We ran G₀W₀@r²SCAN (with r²SCAN's spin-orbit coupling added) on CaMg2SbI3 (P-3m1) and found that its calculated smallest direct gap from G0W0 with spin-orbit coupling is 2.86 eV and its smallest vertical gap minus band gap by single-shot GW including spin-orbit effects is 0.69 eV.
When NiCo2Ge3 (Cmmm) is calculated with r2SCAN (remark: the magnetic order is undecided), the net spin moment is 0.00 μ_B/atom.
We ran HSE06 on InCsSe2 (C2/c) and found that its calculated E_g^dir is 2.96 eV.
We ran r²SCAN+rVV10 on the (210) surface of RhAsSe (P213) and found that its surface formation energy is 1.69 J m-2.
We ran HSE06 on GaMg2SbN4 (Pc) and found that its calculated band gap is 2.92 eV.
When TiZn2ON2 (Cmc21) is calculated with HSE06, the net spin moment is 0.00 μ_B/atom.
We ran r2SCAN on Zr4Hf2Mg3Li6N12 (C2/m) and found that its net spin moment is 0.00 μ_B/atom.
We ran r2SCAN on Na3CdSbO5 (P-1) and found that its crystallographic density D_x is 5.17 g/cm^3, its decomposition energy (negative if stable) is 0 meV atom⁻¹ and its atomisation energy per atom is 3.84 eV/atom.